| formula | symmetry | method | result |
|---|---|---|---|
| C15H14BrCuN3O2 | P-1 | r2SCAN+rVV10 | 300 K effective density of valence-band states NV 4.2e+20 per cm³; VB1–VB2 splitting in the spin channel of the VBM 0.01 eV; ΔE to VB top of opposite spin 0.08 eV |
| KAgZnSe2 | Cmme | r2SCAN+rVV10 | ΔHf -0.79 eV atom⁻¹ |
| Ge3Br5F | Cm | r2SCAN+rVV10 | number of electrons in occupied 2p states per F atom 5.6; fluorine 2p band centre (filled states only, valence band top at zero) -5.01 eV |
| Ba2Pd4In5 | Fmmm | r2SCAN | Pd NQCC (absolute value) 48.7 MHz; highest-frequency Pd NQR line 14.6 MHz |
| Cu6Pd6Ca | Immm | r2SCAN | real permittivity ε′ at 633 nm -5.5; imaginary relative permittivity (2nk) at 633 nm 18 |
| Nb3TaSe8 | Pm | r2SCAN+rVV10 | calculated minimum vertical gap between the valence and conduction bands 0.32 eV; calculated electronic band gap Eg with SOC included 0.15 eV |
| RbCl2F7 | P-1 | r2SCAN shifted to the HSE06 gap | refractive index at 589 nm nearly normal to the ab plane 1.48; refractive index at 589 nm for light polarized at 33° to a 1.71; refractive index at 589 nm in a direction 26° from the b axis 1.82 |
| VRu2Zn | Cmcm | r2SCAN | ΔHf -0.28 eV atom⁻¹ |